Computed values

Calculations on Cs3Sr2PaSe6 (C2/m) with r2SCAN+rVV10 shifted to the HSE06 gap yield a threshold energy for direct absorption of 1 per micrometer of 3.24 eV, a calculated energy difference ΔE (absorption onset minus band gap) of 0.25 eV, a threshold energy for direct absorption of 10 per micrometer of 3.31 eV, an absorption coefficient at 589 nm from direct transitions of 0.00 per μm and an ideal solar conversion efficiency of a 0.5 micron thick PV cell without phonon-assisted absorption of 3.2 %. Calculations on La3IrSn (Pnma) with r2SCAN yield a plasma frequency ωp of 1.56 eV, a root mean square (RMS) electron velocity on the Fermi surface of 2.11 ×10⁵ m/s, a resistivity–mean free path product (ρλ) of 45.5 ×10⁻¹⁶ Ω m², a ħω_p,min of 0.95 eV, a Drude plasma energy (maximum over directions) of 1.80 eV and a ρλ along the most favorable axis of 34.3 ×10⁻¹⁶ Ω m². Calculations on SrAu2BiSb (P21/m) with r2SCAN+rVV10 yield a formation energy of -0.56 eV per atom. With r2SCAN, we obtain for MgIrPd2B (P4/mmm) an Ir 5d electron count per atom (filled states) of 8.2, a mean energy of the filled iridium 5d states measured from the Fermi level of -2.66 eV, a Pd 4d electron count per atom (filled states) of 9.3, a mean energy of the filled palladium 4d states measured from the Fermi level of -3.39 eV, a B 2p electron count per atom (filled states) of 2.5 and a mean energy of the filled boron 2p states measured from the Fermi level of -4.96 eV. With r2SCAN, we obtain for NbFeRuPt (Pmmm) a shear modulus of 111 GPa, a Young's modulus of 289 GPa, a Poisson's ratio ν of 0.30, a volumetric mass density of 12.7 g/cm³, a bulk modulus (K) of 236 GPa and a universal anisotropic index of 0.55. Calculations on Sc2SnTe4 (C2/m) with r2SCAN+rVV10 yield a Sc 3d electron count per atom (filled states) of 1.7, a centre of gravity of the occupied Sc 3d states with respect to the top of the valence band of -2.67 eV, a Sn 5s electron count per atom (filled states) of 1.9, a centre of gravity of the occupied Sn 5s states with respect to the top of the valence band of -6.23 eV, a Sn 5p electron count per atom (filled states) of 1.8 and a Te 5s electron count per atom (filled states) of 1.8. With r2SCAN, we obtain for Heusler Ni2ZrIn (Fm-3m) a L* value of 71, a CIELAB a* of 6, a b* of -2 and a metric chroma C*ab of 7. Calculations on LaEuRu4Si4 (P4/mmm) with r2SCAN yield a magnetic moment on the europium atom of 6.69 μ_B. Calculations on Hf5TiIn2 (I4/mmm) with r2SCAN yield an EFG Vzz (Ti) of -3.76 ×10²¹ V/m², an EFG asymmetry (Ti) of 0.00, an absolute value of eQV_zz/h at the titanium nucleus of 22.4 MHz, a highest zero-field quadrupole resonance frequency of the Ti nuclei of 4.81 MHz, an EFG Vzz (In) of -14.1 ×10²¹ V/m² and an EFG asymmetry (In) of 0.00. Calculations on LaCuGa2Al (I-4m2) with r2SCAN yield a shortest Cu–Ga bond length of 2.54 angstrom, a shortest Ga–Al bond length of 2.54 angstrom, a Ga–Ga nearest-neighbor distance of 2.54 angstrom and a shortest La–Ga bond length of 3.24 angstrom. With r2SCAN+rVV10, we obtain for FrTlO (C2/m) a formation energy of -1.08 eV per atom. With r2SCAN shifted to the HSE06 gap, we obtain for Li2BaNpF8 (C2) a threshold energy for direct absorption of 1 per micrometer of 4.15 eV, a calculated energy difference ΔE (absorption onset minus band gap) of 0.11 eV, a threshold energy for direct absorption of 10 per micrometer of 7.00 eV, an absorption coefficient at 589 nm from direct transitions of 0.00 per μm and an ideal solar conversion efficiency of a 0.5 micron thick PV cell without phonon-assisted absorption of 0.0 %. With r2SCAN, we obtain for CrSbS4 (C2/m) a mean atomic spin moment of chromium including its induced spin density of 2.91 μ_B. With r2SCAN+U, we obtain for MnTiV4O12 (C2) an O 2p electron count per atom (filled states) of 4.8 and a centre of gravity of the occupied O 2p states with respect to the top of the valence band of -3.87 eV. Calculations on Ca2Pt3Ge4 (Cmce) with r2SCAN yield a DOS at EF with SOC of 0.37 per eV per atom. With r2SCAN, we obtain for Li2IrF6 (P42/mnm) an average QTAIM atomic volume of Li of 2.9 Å3, an average QTAIM atomic volume of Ir of 12.1 Å3 and an average QTAIM atomic volume of F of 13.3 Å3.